Zr2Rh2BiSb (R3m), Pb substituting for Bi, 1 in 4 by PBE → length of lattice vector a 4.503 Å, unit-cell parameter c 22.25 Å, average of the 4 shortest interatomic distances from the doping site 2.806 Å, relative change in volume per atom 0.082 %
NbW₂SnS₈ (P6̄m2, no. 187), neutral Sn_S (site 1 of 4), calculated in a cell of 36 atoms by r2SCAN+rVV10 → average DOS within approximately ±0.4 eV of the Fermi level 0.310 states/eV per atom
ordered Mg₀.₅Cd₀.₅ScV (Cmmm, no. 65) by PET-OMat-S (machine-learned potential) → min. optical phonon freq. at Γ (imag. as negative) 80.23 cm^-1
GeSb₂Te₄ (R3m, no. 160), isolated sheet, 1-layer by optB88-vdW (remark: doubtful) → ionization potential (IP) 5.24 eV